- amorphous SiO<sub>2</sub> terminated by -OSi(CH₃)₃ at 2.1 nm⁻² and -OH at 2.1 nm⁻², etch step (*O)3Si(OH) + HF(g) → (*O)2SiF(OH) + *OH (HF breaking the Si-O back bond), reaction site: Si, initial bonds to O: 1.60, 1.61, 1.62 and 1.65 Å, bond broken: 1.60 Å, cell area: 1.45 nm²: transition-state theory on HSE06-D3(BJ)//r²SCAN+rVV10 with a ωB97M-V cluster correction (remark: r2SCAN+rVV10 missed its lab check on barriers; one patch of a glass that a learned potential made; one site of one small amorphous model) base-10 logarithm of the reaction rate in s⁻¹ per unoccupied site, starting from the gaseous reactant at 1 Torr and 25 °C -16.3, base-10 logarithm of the reaction rate in s⁻¹ per unoccupied site, starting from the gaseous reactant at 1 Torr and 250 °C -8.5, base-10 logarithm of the reaction rate in s⁻¹ per unoccupied site, starting from the gaseous reactant at 1 Torr and 600 °C -4.3, log10 of the elementary-step rate constant in s⁻¹ from the adsorbed state at T = 25 °C -12.2, log10 of the elementary-step rate constant in s⁻¹ from the adsorbed state at T = 250 °C -1.7, log10 of the elementary-step rate constant in s⁻¹ from the adsorbed state at T = 600 °C 3.8
- (111)-oriented silicon in which every top surface atom carries one Cl atom, etch step (*Si)3SiCl + HF(g) → (*Si)3SiF + HCl(g) (HF replacing Cl), 1.15 nm² slab model: transition-state theory on HSE06-D3(BJ)//r²SCAN+rVV10 with a ωB97M-V cluster correction (remark: r2SCAN+rVV10 missed its lab check on barriers; a higher saddle may lie on the way) base-10 logarithm of the reaction rate in s⁻¹ per unoccupied site, starting from the gaseous reactant at 1 Torr and 25 °C -21.2, base-10 logarithm of the reaction rate in s⁻¹ per unoccupied site, starting from the gaseous reactant at 1 Torr and 250 °C -10.9, base-10 logarithm of the reaction rate in s⁻¹ per unoccupied site, starting from the gaseous reactant at 1 Torr and 600 °C -5.3, log10 of the elementary-step rate constant in s⁻¹ from the adsorbed state at T = 25 °C -14.5